Simulation summary

Calculations on tetragonal LiBGeS4 in I-4 with GGA-PBEsol yield a lowest q = 0 optical phonon frequency ν_opt (minus sign if imaginary) of 113.6 cm^-1, a mean electronic dielectric constant ε∞ of 5.877, a directionally averaged long-wavelength refractive index of 2.424 and a ne − no of 0.050.